crystal & symmetry & system & functional & remark & average nearest-neighbor outward relaxation at the defect site [angstrom] & maximum host-atom displacement [angstrom] \\
\hline
Ge5Si11 & Cm & neutral Si vacancy (site 3 of 11), 32-atom cell & DFT-r2SCAN & doubtful: a label or description may not fit the structure that was computed & -0.573 & 2.000 \\
Pt2CuAl2 & P4/mbm & neutral Cu vacancy, 30-atom cell & DFT-r2SCAN & - & 0.006 & 0.090 \\